Calculated properties

Formula	Space group	Method	Energy to sulfide it with H2S [eV per H₂S]
NaRuB2O6	P21	r²SCAN	-3.25